non-crystalline InGaZnO$_4$, reaction Zn-O + NH3 → Zn-NH2 + H-O of one molecule with one Zn-O bond, at one 1.97 Å bond picked for a low transition state, with the attacked Zn bonded to 5 O, and the leaving O to 2 Zn, 1 Ga and 1 In at angles of 91°, 104° and 148° to the bond by rev-vdW-DF2 on r2SCAN+rVV10 geometries (remark: not checked against measurements; a learned potential made the glass; other bonds change too; the search is unsure in glasses with a metal; includes a lasting rearrangement of the glass) → relative energy ΔE of the reactant complex (free gas + empty glass = 0) -0.54 eV
amorphous HfO$_2$ surface with F at an areal density of 6.7 atoms/nm², surface Hf atom (bonded to 3 O and 4 F, and to N of the adsorbate; 2.6 Å below the adsorbate-free surface's top heavy atom) beside intact adsorbed SiMe3(NHSiMe3), coverage 0.84 × 10¹⁴ cm⁻² by r2SCAN ΔSCF on r2SCAN+rVV10 geometries (remark: its lab check passed, but had no case like this; one small patch, and a learned potential made the glass; the surface is metastable, as it has a lower form; its calibration, in a metal, may not carry over; less sure for a transition metal in a compound) → Hf 4f7/2 binding energy (referenced to the vacuum level of the adsorbate-free surface, calibrated to one measured line) 22.62 eV
one Hf atom filling a single Si vacancy 3.8 Å beneath the Co/Si-terminated (110) facet of CoSi$_2$ by BEEF-vdW on rescaled rev-vdW-DF2 geometries (remark: the same calculation in rev-vdW-DF2 missed its lab check on pure metals) → substitution energy of Hf for Si relative to bulk Hf and bulk Si 0.35 eV
the reaction SiH3F* → SiH2F* + H* on Ni/Si-terminated NiSi(010) (axes b < a < c) by r2SCAN+rVV10//rev-vdW-DF2 (remark: the same calculation in rev-vdW-DF2 missed its lab check; the barrier may be too low, as DFT didn't follow the whole path) → activation energy from the adsorbed reactant 0.19 eV, TS energy vs. gas-phase reactant -0.92 eV
4H-SiC, Ga$_{\mathrm{Si}}$-F$_{\mathrm{C}}$ complex, 4H polytype, charge +1, spin 1/2, on the hexagonal site of Si and the quasi-cubic site of C, about C1 symmetry, nucleus: Si with 3 C at 1.85 to 1.86 Å, with the most spin by PBEsol on HSE06 geometries (remark: this charge is never the stable one) → spin density integrated over the atom's Voronoi cell 0.324 electrons
amorphous SiO$_2$ on an amorphous InGaZnO$_4$ substrate, added N atom (bonded to 2 O at 1.31 to 1.37 Å and 1 Zn at 2.15 Å; 2.7 Å into the amorphous InGaZnO4 from the interface) at an O vacancy with 2 N in place of 2 O beside it (charge +5; spin moment 1 μB; 1.4 Å into the amorphous InGaZnO4 from the interface) in a stack by HSE06 (remark: one small model of the interface; includes a wider rearrangement of the stack; an unsure alignment; atoms move off their sites; the defect has rebonded away from its first site) → ground-state intrinsic atomic orbital (IAO) charge on the nitrogen atom 0.05 e
HI* dissociation into H* and I* on CH$_2$CHCH$_2$-covered Rh(111) (CH$_2$CHCH$_2$ coverage 3.0 nm⁻²), supercell area of 1.01 nm² by harmonic transition-state theory on RPBE//rev-vdW-DF2 (remark: an adsorbed state may be short-lived; the saddle is mainly another motion than the bond's breaking; the reactant is unbound in this method, so this means little) → base-10 logarithm of the forward reaction rate constant in s⁻¹ at 200 °C 13.0, base-10 logarithm of the forward reaction rate constant in s⁻¹ at 300 °C 13.0, base-10 logarithm of the forward reaction rate constant in s⁻¹ at 400 °C 12.9
bixbyite-phase In$_2$O$_3$(111) after hydroxylation, with 3.4 OH/nm² in bridging positions, N atom (in C8H25HfN4; bonded to H, 2 C and Hf; donating an H bond to O) of reacted Hf(NMe2)4 (turned into C8H25HfN4 (with H from the slab, on In and O)), coverage 0.56 × 10¹⁴ cm⁻² by r2SCAN ΔSCF on r2SCAN+rVV10 geometries (remark: its lab check passed, but had no case like this; other products may be lower) → N 1s binding energy (referenced to the vacuum level of the adsorbate-free surface, calibrated to one measured line) 403.49 eV
amorphous In-Zn mixed oxide with a molar In-to-Zn ratio of 2:1, Zn atom (bonded to 4 O; 3.86 Å from the defect) at an O vacancy (charge 0; the missing O was bonded to 4 In; nearest metals In at 1.4 Å, In at 2.0 Å, In at 2.4 Å, In at 2.8 Å and Zn at 3.7 Å) by LAK on r2SCAN geometries (remark: such values missed their lab check; a learned potential made the glass) → ⁶⁷Zn quadrupole coupling constant (C_Q) 18.5 MHz
rutile GeO$_2$ [P4$_2$/mnm], point defect Pt$_{\mathrm{Ge}}$, charge +1, spin 1/2, about D2h symmetry, nucleus: Ge with 6 O at 1.85 to 1.92 Å, 2.94 Å from the atom with the most spin, mean of 2 alike by PBEsol on HSE06 geometries → spin density integrated over the atom's Voronoi cell -0.001 electrons
isolated slab with 6 metal-atom layers built from bulk ferroelectric Pca21 ZrO$_2$ in the (001) orientation, c as the polar axis, per 1×2 cell of area 53 Å²: 2 Lu replacing Zr in the innermost layers, 1 O missing, negative surface decorated with 2 H⁺ and positive surface with as many OH⁻ by r2SCAN on r2SCAN+rVV10 geometries (remark: not checked against measurements; the doped film is only metastable; includes a rearrangement of a face) → E$_{sol}$(Lu), bixbyite Lu$_2$O$_3$ consumed, monoclinic ZrO$_2$ released -0.056 eV per Lu
α-quartz SiO2(0001) with 9.7 geminal silanols per nm², band of the Si-O stretch of OH bonded to Si (mixed with the bend of OH bonded to Si; motion of the slab's own bonds; the lower in wavenumber of 2 such; one mode per cell) at the reacting site after the step O-H* + HfCl4 → O-HfCl3* + HCl, 1.4 nm² cell by r2SCAN+rVV10 (remark: not checked against measurements; the product may have lower forms; less sure, as it couples to atoms that were held) → IR intensity per cell from the dynamic dipole normal to the surface 25 km/mol
Ti [P63/mmc], Fe migration by the interstitial mechanism by r2SCAN (remark: not checked against measurements; activation energies built on it missed their lab check) → energy barrier for migration parallel to [001] 0.26 eV, E$_m$ (3D), upper bound 0.47 eV
gaseous MoO2H(iPr-amd), name: (N,N'-diisopropylacetamidinato)hydridodioxomolybdenum by G0W0@ωB97X-D3(BJ)//ωB97X-D3(BJ) (remark: not checked against measurements) → negative of the energy of occupied level 31 relative to vacuum, counted from the highest, degenerate levels grouped 30.0 eV
amorphous oxide with a metal composition of In:Ga:Zn = 5:1:3, O atom (bonded to 2 Ga and 1 Zn; to 2 Ga and 2 Zn without the defect; 3.52 Å from the defect) at interstitial H (charge -1; as a hydroxyl; nearest metals Zn at 2.4 Å, Zn at 2.5 Å, In at 2.7 Å, In at 3.0 Å and Zn at 3.1 Å) by HSE06 on r2SCAN geometries (remark: such values missed their lab check; a learned potential made the glass; it may ionize in a larger cell; metals trap two of the electrons, and in HSE06 such forms are almost never as stable as charge +1) → ¹⁷O quadrupolar coupling constant C_Q 5.04 MHz
step in which adsorbed MoHF$_4$ and adsorbed H react to give adsorbed MoF$_4$ and adsorbed H$_2$ on Mo(110) by optB88-vdW//rev-vdW-DF2 (remark: the same calculation in rev-vdW-DF2 missed its lab check; only an estimate, as no saddle converged) → activation energy E$_a$ (reference: reactants adsorbed separately) 0.47 eV